| Crystal | Symmetry | Case | Method | Remark | Result |
|---|---|---|---|---|---|
| monoclinic ZrO$_{2}$ | P2$_{1}$/c | complex formed by Zr-site La and Zr-site Hf, charge 0, spin 1/2, about C1 symmetry, nucleus: La with 7 O at 2.25 to 2.45 Å, part of the defect, 2.38 Å from the atom with the most spin | PBEsol on HSE06 geometries | a lower, rearranged state exists; the isotropic part lacks core polarization | A$_{iso}$(¹³⁹La) 90.0 MHz; lanthanum-139 axial hyperfine parameter b (with A∥ = a + 2b) 43.2 MHz |
| a-InZnO (In:Zn = 1:2) | - | In atom (bonded to 6 O; 3.41 Å from the defect) at interstitial H (charge +1; as a hydroxyl; nearest metals Zn at 2.2 Å, Zn at 2.5 Å, In at 2.6 Å, In at 2.6 Å and In at 2.8 Å) | r²SCAN | not checked against measurements; a learned potential made the glass; without the cell's charged background, about 0.2 eV higher per unit of positive charge; with the core hole its sign may differ | initial-state In 1s core-level shift (CLS) from the mean In binding energy in the defect-free film -0.20 eV; initial-state chemical shift of the In 1s XPS binding energy from the same atom's defect-free value 0.11 eV |
| Ru | P6$_{3}$/mmc | Ti_Ru + O_i defect complex, 96-site supercell, 3.13 Å apart, sharing 2 host neighbours, O beside 4 Ru | r²SCAN | - | shortest O-Ru interatomic distance 1.87 Å |
| a-GaZnO (Ga:Zn = 2:1) | - | O atom (bonded to 2 Ga and 2 Zn; 3.06 Å from the defect) at interstitial H (charge -1; as a hydroxyl; nearest metals Ga at 2.4 Å, Zn at 2.7 Å, Ga at 2.7 Å, Ga at 3.0 Å and Zn at 3.1 Å) | r²SCAN | such values missed their lab check; a learned potential made the glass; metals trap two of the electrons | ¹⁷O C_Q 3.84 MHz; asymmetry η$_{Q}$ of the quadrupole coupling tensor 0.78 |
| W at the Σ9 (114)[1-10] symmetric tilt grain boundary in fcc Ir | - | one solute atom per 1.25 nm² | RPBE | only its sign in r2SCAN was checked against measurements; the parted cell's thin grains changed as it relaxed | Rice-Wang change in work of separation per solute atom, solute at its most stable site on either fracture surface (negative if embrittling) -0.05 eV |
| a-InGaO (In:Ga = 2:1) | - | In atom (bonded to 6 O; 3.02 Å from the defect) at an O vacancy (charge +2; the missing O was bonded to 2 In and 1 Ga; nearest metals Ga at 2.0 Å, In at 2.2 Å, In at 2.6 Å, In at 3.0 Å and Ga at 3.4 Å) | r²SCAN | such values missed their lab check, which had only other elements; a learned potential made the glass | ¹¹⁵In C_Q -117 MHz; asymmetry η$_{Q}$ of the quadrupole coupling tensor 0.43 |
| F diffusion into the Co/Si-terminated CoSi$_{2}$(110) surface | - | the most weakly bound atom of an adsorbed layer of 4.9 F atoms/nm² (4 per cell), with the others left on the surface, from its most stable site on the surface to that up to 2.15 Å deep | rev-vdW-DF2 + harmonic transition-state theory | not checked against measurements | log₁₀(k/s⁻¹) at 200 °C -30.2; log₁₀(k/s⁻¹) at 300 °C -22.8; log₁₀(k/s⁻¹) at 400 °C -17.5 |
| Ge–O bond breaking by HF(aq) in the oxide of SiGe modeled as a Ge(OH)$_{3}$-OSiH$_{3}$ cluster | - | 1 further explicit water, etchant at 1 mol/L, associative path | ωB97M-V/SMD//B3LYP-D4 | this method missed its lab check; the change with temperature is unreliable | overall free-energy barrier ΔG‡ (80 °C, largest climb from the reactants or any earlier minimum) 54.3 kJ mol⁻¹; log10(k$_{Eyring}$/s⁻¹) per bond at 80 °C with 1 mol/L etchant 4.8 |
| α-cristobalite SiO$_{2}$(101) surface with 4.9 single silanol groups per nm² | - | C atom (in C6H17N3Zr; bonded to 2 H and N) of the adsorbed product of the step O-Zr(NMe2)3* + H → O-Zr(NMe2)2(NMeCH2)* + H2 (earlier: Zr(NMe2)4 binds at O-H and loses NMe2 as HNMe2), coverage 0.61 per nm² | r2SCAN ΔSCF on r2SCAN+rVV10 geometries | its lab check passed, but had no case like this; the product may have lower forms; about the mean of a spin-split line | C 1s BE (vs. E$_{vac}$ of the adsorbate-free surface, one-point calibration to experiment) 289.58 eV |
| amorphous multicomponent oxide with In, Ga and Zn cations in a mole ratio of 1:3:6 | - | O atom (bonded to 1 In, 1 Ga and 1 Zn; 3.24 Å from the defect) at interstitial H (charge -1; as H on metal; nearest metals Zn at 1.6 Å, Zn at 1.8 Å, Zn at 2.6 Å, Ga at 2.9 Å and Ga at 3.4 Å) | LAK on r2SCAN geometries | such values missed their lab check; a learned potential made the glass; usually not the lowest form at this charge; includes a lasting rearrangement of the glass | ¹⁷O C_Q 3.80 MHz |
| Pca2_1 Hf$_{0.5}$Zr$_{0.5}$O$_{2}$(111) ferroelectric capacitor with Ir(111) electrodes under short-circuit boundary conditions | - | 6 cation planes thick, ordered alloy, fcc Ir strained to fit the film, abrupt single-domain model, polarization counted from cubic fluorite, with 1/2 O removed and 1/2 N added for each outermost cation at its top interface | PBEsol on r2SCAN+rVV10 geometries | not checked against measurements | change in mean electron barrier of both interfaces on polarization reversal (P$_{up}$ − P$_{down}$) -0.20 eV; excess energy of the P↑ state over the P↓ state 0.03 J/m² |
| the reaction SiH3CH3* → CH3* + SiH3* on Si-terminated IrSi(011) (axes b < a < c) precovered with 4.4 PF3 per nm² | - | 1.57 nm² cell | RPBE//rev-vdW-DF2 | the reactant is unbound in this method, so this means little | reaction barrier measured from the adsorbed reactant 2.90 eV |
| gas-phase silylation Ir(Me-amd)(CO)2 + Si2H6 → Ir(SiH3)(CO)2 + SiH3N(C(CH3)(NCH3))(CH3) | - | Me-amd: N,N'-dimethylacetamidinate | ωB97X-D3(BJ) | - | molar entropy of the transition structure for elementary step 2 of 2 on the singlet PES relative to the separated reactants (298 K, 1 bar) -188.4 J/(mol K); change in zero-point energy from the free reactants to the transition state of step 2 of 2 on the singlet surface 7.2 kJ mol⁻¹ |
| pristine copper (111) substrate | - | C atom (in C2H6N; bonded to 3 H and N; one of 4 alike) of the adsorbed product of the step Ti(NMe2)3* → Ti(NMe2)2* + NMe2* (earlier: Ti(NMe2)4 dissociates at its bond to NMe2), coverage 1.14 per nm² | PBEsol ΔSCF on r2SCAN+rVV10 geometries | its lab check passed, but had no case like this; the product may have lower forms | C 1s core-level binding energy (CLBE, Fermi-level reference, aligned to one measured peak) 285.13 eV |
| monoclinic HfO$_{2}$ | P2$_{1}$/c | Hf-site Ag, charge -2, spin 1/2, about C1 symmetry, nucleus: O with 2 Hf at 1.97 to 2.07 Å and 1 Ag at 2.07 Å, 2.07 Å from the atom with the most spin | PBEsol on HSE06 geometries | - | isotropic ¹⁷O hyperfine constant A$_{iso}$ -46.5 MHz; electron–nuclear dipolar coupling constant T for ¹⁷O (A∥ = A$_{iso}$ + 2T) -17.4 MHz; e²qQ/h for ¹⁷O -3.09 MHz; integrated spin magnetization in the atom's Voronoi volume 0.110 electrons |
| P-doped ZnTe (F-43m, 5.6×10²⁰ cm⁻³, 3.12% of Te sites substituted) | - | periodic array of neutral dopants, at the undoped r2SCAN+rVV10 lattice, no spin-orbit coupling | TASK on r2SCAN geometries | the same calculation in HSE06 missed its lab check | calculated ΔE$_{g}$ on doping (host-like band edges) -0.044 eV |